Calculated properties

NaH₆TeO₆F in R3 by PET-OMAD-S (machine-learned potential) → volume 9 Å³/atom